DFT results

Reacted atomic O (turned into HO2 (with OH from the slab, on Si)) on (0001)-oriented crystalline SiO₂ (α-quartz) with 9.7 geminal surface hydroxyls per nm² (θ = 0.70 nm⁻²) was studied in r2SCAN on r2SCAN+rVV10 geometries (remark: other products may be lower), where its change in the vacuum energy level from the adsorbate-free to the adsorbate-covered surface equals 0.10 eV.